Calculated properties

Crystal  System  Functional  Remark  Result
CuAu-I ordered In$_{0.5}$Ga$_{0.5}$As  Au interstitial migration, an ordered alloy, path: the lowest for long-range travel within one plane, charge +1  r²SCAN  a rival form or path lies close; not checked against measurements  activation volume for migration (positive when the barrier increases with pressure) -6.0 Å³; dE_m/dε for in-plane biaxial strain, (001) plane (ε > 0 in tension) 50 meV/%; min. dE_m/dε over orientations (uniaxial stress ∥ [100], tetragonal cell, tensile ε > 0) -26 meV/%; highest slope of migration energy versus tensile strain among orientations, uniaxial stress along [100] (tetragonal axes) 75 meV/%
zinc-blende GaP  migration of the $\mathrm{Hf_{Ga}}$–$\mathrm{V_{Ga}}$ pair, path: the lowest for long-range travel, charge -2  r²SCAN  a rival form or path lies close; not checked against measurements  activation volume for migration (positive when the barrier increases with pressure) 6.3 Å³; minimum ∂E$_{m}$/∂ε$_{biax}$ over orientations, (001) plane, tensile strain positive -95 meV/%; dE_m/dε for in-plane biaxial strain, (001) plane (ε > 0 in tension, max. over orientations) 24 meV/%; min. dE_m/dε over orientations (uniaxial stress ∥ [110], tensile ε > 0) -58 meV/%; max. dE_m/dε over orientations (uniaxial stress ∥ [110], tensile ε > 0) 41 meV/%